DFT results

[r2SCAN+rVV10] non-crystalline TiO2 with 4.1 surface OH groups per square nanometer, reaction C2H3O2* + H2O → AcOH + OH* at a full inhibitor layer of acetic acid (bound by AcOH + OH* → C2H3O2* + H2O; 4.1 per nm²), surface cell area 1.46 nm² (remark: this method missed its lab check on layers' densities and losses; one patch of a glass that a learned potential made): E_TS relative to the separated reactants = -0.72 eV, adsorbed-product state energy with respect to the isolated reactants = -0.78 eV, reaction energy from the separated reactants to the separated products = 0.57 eV, energy required to desorb the gaseous product = 1.35 eV
[DD-r2SCAN] hexagonal La2O3, lanthanum vacancy (VLa), net magnetization 0 μB (q = -1), 1 μB (q = -2), metastable geometry for q = -2 (remark: a lower electronic state was found; one charge is never the lowest (negative U); one vibration describes it poorly; such values missed their lab check): mean number of phonons emitted (Huang–Rhys factor) on relaxing in charge state -1 from the charge -2 geometry = 45, 1D effective phonon energy ħΩ, charge -1, -1/-2 CCD = 62 meV, mean number of phonons emitted (Huang–Rhys factor) on relaxing in charge state -2 from the charge -1 geometry = 140, 1D effective phonon energy ħΩ, charge -2, -1/-2 CCD = 24 meV
[transition-state theory on ωB97M-V//r2SCAN+rVV10] amorphous Si3N4, surface groups: 4.3 NH2/nm² + 4.3 NH/nm², reaction [C5H7O2]* + HfCpCl3 → Cl* + [C5H7O2]Hf(C5H5)Cl2 (HfCpCl3 = trichloro(cyclopentadienyl)hafnium) at a full inhibitor layer of acetylacetone (enol) (bound by Hacac + NH2* → C5H7O2* + NH3; 3.4 per nm²), surface cell area 1.16 nm², p = 10 Pa (remark: not checked against measurements; from a constrained structure, not a true saddle; its edge-sharing tetrahedra may be unusually reactive; one patch of a glass that a learned potential made; the slab has a lower form; with estimated vibrations): Arrhenius activation energy for reaction from the adsorbed state (250 °C) = 4.30 eV, log10(k/s⁻¹) from the adsorbed state at 250 °C = -28.3, log10 γ (γ = reaction probability per collision) at 250 °C = -37.9
[r2SCAN] Cu (Fm-3m, no. 225), free-standing (111) slab, 4.95 nm thick,, 24 monolayers, 300 K, transport along [10-1], projected onto atomic spheres: fraction of the ballistic conductance carried by surface states (more than 75% of their weight within 5 Å of the surface) = 0.0 %
[r2SCAN+rVV10] unsupported 8-cation-layer (101) slab cleaved from ferroelectric o-Hf0.5Zr0.5O2 (Pca21), c-axis polarization, plane-by-plane Hf/Zr alternation, top and bottom each with 1 × (2 F in place of one O) per 37 Å² cell (remark: not checked against measurements; it may have no barrier to the lower form; only metastable): average bond length d_avg in cation layer 7 counted from the face on the positive side of the polarization = 2.115 Å, average bond length d_avg in cation layer 8 counted from the face on the positive side of the polarization = 2.068 Å
[r2SCAN+rVV10] unsupported (010) thin film of polar orthorhombic HfO2 (space group Pmn21) with a thickness of 5 metal-atom layers, indexing cell: 3.4 × 5.1 × 3.8 Å, adsorbates: none (remark: not checked against measurements): polar displacement at the film center normalized to the bulk value (along the bulk polar direction) = 89 %, modulus of the in-plane polar displacement u_IP (cations relative to anions, slab centre) = 0.281 Å, absolute value of the out-of-plane polar displacement u_OOP (cations relative to anions, slab centre) = 0.004 Å
[HISS] O-vacancy defect near the interface of an amorphous SiO2 film on amorphous InGaZnO4, interface 1, depth 5.6 Å into a-SiO2, first shell of 2 Si, Fermi energy at the a-InGaZnO4 VBM, molecular O2 as reference (remark: one site in one model; not checked against measurements): E_form(q = 0) = 5.96 eV
[ωB97M-V/SMD//B3LYP-D4 with 12 explicit outer waters plus a DLPNO-CCSD(T) correction found without them] the aqueous equilibrium [TaO(OH)3(H2O)2] + HNO2 ⇌ [Ta(NO2)(OH)4(H2O)] + H2O, ligand, in any protonation state: nitrite (remark: not checked against measurements, and ωB97M-V/SMD's mean absolute error on binding constants is 1.8 log units): log_10 K (25 °C) = -1.4
[HISS] O interstitial in 4:1:1 (In:Ga:Zn) amorphous In-Ga-Zn oxide, peroxide configuration when the defect charge is 0, one O coordinated to In at 2.21 and 2.24 Å, the other to In at 2.16, 2.19 and 2.36 Å (remark: a learned potential made the glass; not checked against measurements, and a related check on crystals missed; a single hole may be bound too weakly; one site in one model; includes a lasting rearrangement of the glass): effective electron correlation energy (U) = -0.86 eV
[PBEsol] polar orthorhombic (Pca21) Hf0.5Zr0.5O2 with Y on 3.12% of the cation sites and H on 1.56% of the anion sites, zero stress, single Zr16Hf15YO63H SQS, single domain, axis 1 ∥ long axis, axis 3 ∥ P (fluorite reference) (remark: not checked against measurements): piezoelectric stress constant e33 = -1.41 C/m2, piezoelectric stress constant e31 = -1.45 C/m2, piezoelectric stress constant e32 = -1.55 C/m2, piezoelectric stress constant e15 = -0.22 C/m2, piezoelectric stress constant e24 = 0.71 C/m2
[HSE06 on r2SCAN geometries] amorphous Ga2O3 (a-Ga2O3), Ga atom (bonded to 5 O; to 4 O without the defect; 3.88 Å from the defect) at an O vacancy (charge +2; the missing O was bonded to 3 Ga; nearest metals Ga at 2.1 Å, Ga at 2.4 Å, Ga at 3.0 Å, Ga at 3.2 Å and Ga at 3.5 Å) (remark: such values missed their lab check; a learned potential made the glass; the structure isn't a minimum in HSE06; includes a lasting rearrangement of the glass): nuclear quadrupole coupling constant C_Q of ⁷¹Ga = 17.3 MHz
[r2SCAN+rVV10//rev-vdW-DF2] step in which surface-bound Al(N(CH3)2)2 and RhCl(CO)2 react to leave Al(N(CH3)2)2Cl and Rh(CO)2 bound to the (110) face of RhAl terminated by aluminum and rhodium (remark: the same calculation in rev-vdW-DF2 missed its lab check): reaction barrier referenced to the separately adsorbed reactants = 0.07 eV
[CCSD(T)//ωB97X-D3(BJ)] dissociation of SiCl3I into SiCl2I and Cl in the gas phase (remark: not checked against measurements): BDE(0 K) = 4.53 eV
[r2SCAN-D4//ωB97X-D3(BJ)] gaseous Cu(vtms)⁻, singlet, in loosely held pieces, anion of: (vinyltrimethylsilane)copper: ΔE_elec(triplet − singlet) = 0.09 eV
[rev-vdW-DF2//r2SCAN+rVV10] SiH3 on the (101) face of low-cristobalite SiO2 bearing 4.9 single silanol groups per nm², undissociated, 0.61 molecules/nm² (remark: the same calculation in r2SCAN+rVV10 missed its lab check): energy of adsorption, negative when adsorption is favorable = -0.19 eV
[r2SCAN on r2SCAN+rVV10 geometries] bare W(110), adsorbed product of the step SiH4 → SiH3* + H*, coverage 0.88 per nm² (remark: the product may have lower forms): work function with the adsorbate present = 4.75 eV